First-principles data

r²SCAN run on wurtzite gallium nitride, cadmium–calcium complex (Cd_Ga–Ca_Ga), net spin 0 μB at charge 0 and 1 μB at charge -1 (remark: the spin is unsure; may be a broken-symmetry spin state; depends on the cell's size; such energies were too low in their lab check) finished: vertical photoluminescence energy for electron capture at charge 0 = 2.05 eV, optical ionization energy (vertical) for hole detrapping from charge 0 = 0.32 eV
r²SCAN run on hafnium oxide (space group Pca21), silicon dopant on a hafnium site (Si_Hf), net spin 1 μB at charge +1 and 0 μB at charge 0 (remark: such energies were too low in their lab check) finished: vertical photoluminescence energy for electron capture at charge +1 = 3.11 eV, optical ionization energy (vertical) for hole detrapping from charge +1 = 1.83 eV